Calculated properties

| Formula | System | Functional | Remark | Result |
|---|---|---|---|---|
| Mo(110) slab with a p(2×1) array of O adatoms in threefold-coordinated hollows (½ monolayer) | surface O atom (bonded to 3 Mo, and to Al of the adsorbate; 0.2 Å above the adsorbate-free surface's top heavy atom; one of 2 alike) beside reacted AlMe3 (split into C2H6Al (on O) and CH3 (on Mo)), coverage 0.89 per nm² | RPBE ΔSCF on r²SCAN+rVV10 geometries | its lab check passed, but had no case like this; other products may be lower | core-level O 1s binding energy (from the Fermi level, calibrated to one measured line) 530.78 eV |
| a-SiO2 functionalized with OH at 4.1 groups/nm² | surface O atom (bonded to H and Si, and to Si of the adsorbate; donating an H bond to O; 0.1 Å below the adsorbate-free surface's top heavy atom) beside intact adsorbed SiCl2, coverage 0.69 per nm² | PBEsol ΔSCF on r²SCAN+rVV10 geometries | its lab check passed, but had no case like this; one small patch, and a learned potential made the glass; the surface is metastable, as it has a lower form; at best metastable, as a reacted form is lower | core-level O 1s binding energy (from the vacuum level of the adsorbate-free surface, calibrated to one measured line) 539.08 eV; core-level O 1s binding-energy shift (relative to the substrate's own line) 0.92 eV |
| amorphous InGaZnO4 with 6.9 OH per nm² | surface O atom (bonded to Ga and In; accepting an H bond from N; 1.2 Å below the adsorbate-free surface's top heavy atom) beside reacted Sn(NMe2)4 (turned into C8H25N4Sn (with H from the slab, on Ga and O)), coverage 0.86 per nm² | r²SCAN ΔSCF on r²SCAN+rVV10 geometries | its lab check passed, but had no case like this; one small patch, and a learned potential made the glass; the surface is metastable, as it has a lower form; other products may be lower | core-level O 1s binding energy (from the vacuum level of the adsorbate-free surface, calibrated to one measured line) 534.63 eV; core-level O 1s binding-energy shift (relative to the substrate's own line) 0.08 eV; initial-state part of the O 1s shift (relative to the substrate's own line) -0.15 eV; final-state (screening) part of the O 1s shift (relative to the substrate's own line) 0.23 eV |
| gaseous 1-methoxy-2-methyl-2-propanol (Hmmp) | O atom (bonded to H and C), isolated molecule | RPBE ΔSCF on r²SCAN+rVV10 geometries | - | core-level O 1s binding energy (from the vacuum level, calibrated to one measured line) 537.99 eV; core-level O 1s binding-energy shift (relative to O bonded to 2 H in gaseous H2O) -1.91 eV |
| a-Al2O3 functionalized with OH at 7.2 groups/nm² | surface O atom (bonded to 3 Al, and to Hf of the adsorbate; 1.8 Å below the adsorbate-free surface's top heavy atom) beside intact adsorbed HfCl4, coverage 0.90 per nm² | HSE06 ΔSCF on r²SCAN+rVV10 geometries | its lab check passed, but had no case like this; one small patch, and a learned potential made the glass; the surface is metastable, as it has a lower form; a bond of the surface opens | core-level O 1s binding energy (from the vacuum level of the adsorbate-free surface, calibrated to one measured line) 535.96 eV; core-level O 1s binding-energy shift (relative to the substrate's own line) -0.03 eV |
| hydroxylated monoclinic HfO2(-111), with 2.3 terminal OH and 2.3 bridging OH per nm² | surface O atom (bonded to 3 Hf, and to Hf of the adsorbate; 1.1 Å below the adsorbate-free surface's top heavy atom) beside the adsorbed product of the step O-HfI3* + H2O → O-HfI2(OH)* + HI (earlier: HfI4 binds at O-H and loses I as HI), coverage 0.76 per nm² | r²SCAN ΔSCF on r²SCAN+rVV10 geometries | its lab check passed, but had no case like this; the product may have lower forms | core-level O 1s binding energy (from the vacuum level of the adsorbate-free surface, calibrated to one measured line) 535.49 eV; core-level O 1s binding-energy shift (relative to the substrate's own line) 0.29 eV; initial-state part of the O 1s shift (relative to the substrate's own line) 0.29 eV; final-state (screening) part of the O 1s shift (relative to the substrate's own line) 0.00 eV |
| bare Ru(0001) | O atom (in C2H3O; bonded to C, and to Ru of the surface) of reacted MeCHO (split into C2H3O (on Ru) and H (on Ru)), coverage 0.99 per nm² | RPBE ΔSCF on r²SCAN+rVV10 geometries | other products may be lower | core-level O 1s binding energy (from the Fermi level, calibrated to one measured line) 530.89 eV |
| TiN(111)/o-Hf0.5Zr0.5O2/TiN(111) capacitor | O atom (bonded to 2 Hf at 1.99 to 2.10 Å and 1 Zr at 2.13 Å; 3.6 Å into the orthorhombic Hf0.5Zr0.5O2 from the electrode's outer plane that the polarization points away from) in a stack | r²SCAN ΔSCF | atoms' shifts narrowly missed their lab check; one small model of the interface; the stack's own moments are left out; the oxide's binding energies are probably too high | core-level O 1s binding energy (from the Fermi level, calibrated to one measured line) 531.51 eV |
| H/Si(100)-(2×1) (1 ML, one H per dimer atom) | O atom (in CH3O2; bonded to H and C) of reacted HCOOH (turned into CH3O2 (with H from the slab, on Si)), coverage 0.85 per nm² | PBEsol ΔSCF on r²SCAN+rVV10 geometries | other products may be lower | core-level O 1s binding energy (from the vacuum level of the adsorbate-free surface, calibrated to one measured line) 537.58 eV |
| Ru(0001)/a-Al2O3/Ru(0001) | O atom (bonded to 3 Al at 1.74 to 1.85 Å; 3.5 Å into the amorphous Al2O3 from the electrode's outer plane) in a stack | PBEsol ΔSCF on r²SCAN geometries | atoms' shifts narrowly missed their lab check; one small model of the interface; the stack has a lower, rebuilt form; the oxide's binding energies are probably too high | core-level O 1s binding energy (from the Fermi level, calibrated to one measured line) 531.36 eV |
| clean Ir(111) surface | O atom (bonded to C and Si, and to Ir of the surface; one of 2 alike) of intact adsorbed Si(OEt)4, coverage 0.98 per nm² | PBEsol ΔSCF on r²SCAN+rVV10 geometries | its lab check passed, but had no case like this | core-level O 1s binding energy (from the Fermi level, calibrated to one measured line) 532.27 eV |
| metal-insulator-metal stack of monoclinic (010) HfO2 with (001) TiN electrodes and an additional oxygen dose of 7.5 × 10¹⁴ atoms/cm² | O atom (bonded to 4 Hf at 2.13 to 2.37 Å; 2.0 Å from the defect's centre; 4.5 Å into the monoclinic HfO2(010) from the electrode's outer plane) at an O vacancy (4.4 Å into the monoclinic HfO2(010) from the electrode's outer plane) in a stack | LAK ΔSCF on r²SCAN geometries | atoms' shifts narrowly missed their lab check; one small model of the interface; the oxide's binding energies are probably too high | core-level O 1s binding energy (from the Fermi level, calibrated to one measured line) 531.51 eV |
| hydroxylated anatase TiO2(001) slab with 4.7 terminally bound OH per nm² of surface | surface O atom (bonded to H and Ti, and to Ti of the adsorbate; 0.4 Å above the adsorbate-free surface's top heavy atom) beside the adsorbed product of the step O-H* + TiCl4 → O-TiCl3* + HCl, coverage 0.78 per nm² | r²SCAN ΔSCF on r²SCAN+rVV10 geometries | its lab check passed, but had no case like this; the real surface's full reconstruction is left out; the product may have lower forms | core-level O 1s binding energy (from the vacuum level of the adsorbate-free surface, calibrated to one measured line) 537.62 eV; core-level O 1s binding-energy shift (relative to the substrate's own line) 1.97 eV; initial-state part of the O 1s shift (relative to the substrate's own line) 0.64 eV; final-state (screening) part of the O 1s shift (relative to the substrate's own line) 1.33 eV |
| bare (10-10) facet of hexagonal wurtzite ZnO | surface O atom (bonded to 3 Zn, and to Hf of the adsorbate; 1.1 Å below the adsorbate-free surface's top heavy atom; one of 2 alike) beside the adsorbed product of the step Hf(NMe2)3* → Hf(NMe2)2* + NMe2* (earlier: Hf(NMe2)4 dissociates at its bond to NMe2), coverage 0.75 per nm² | PBEsol ΔSCF on r²SCAN+rVV10 geometries | its lab check passed, but had no case like this; the product may have lower forms | core-level O 1s binding energy (from the vacuum level of the adsorbate-free surface, calibrated to one measured line) 535.66 eV; core-level O 1s binding-energy shift (relative to the substrate's own line) 0.04 eV |
| hydroxylated monoclinic ZrO2(-111), with 4.5 bridging OH per nm² | surface O atom (bonded to 3 Zr, and to Zr of the adsorbate; 1.0 Å below the adsorbate-free surface's top heavy atom) beside the adsorbed product of the step O-Zr(NEtMe)3* + H2O → O-Zr(NEtMe)2(OH)* + HNEtMe (earlier: Zr(NEtMe)4 binds at O-H and loses NEtMe as HNEtMe), coverage 0.75 per nm² | PBEsol ΔSCF on r²SCAN+rVV10 geometries | its lab check passed, but had no case like this; the product may have lower forms | core-level O 1s binding energy (from the vacuum level of the adsorbate-free surface, calibrated to one measured line) 534.73 eV; core-level O 1s binding-energy shift (relative to the substrate's own line) -0.10 eV |
| clean Pt(111) surface | O atom (in MoO2; bonded to Mo; one of 2 alike) of the adsorbed product of the step MoO2Cl* → MoO2* + Cl* (earlier: MoO2Cl2 dissociates at its bond to Cl), coverage 0.94 per nm² | RPBE ΔSCF on r²SCAN+rVV10 geometries | its lab check passed, but had no case like this; the program warned about the relaxation's electronic state; the product may have lower forms | core-level O 1s binding energy (from the Fermi level, calibrated to one measured line) 529.12 eV |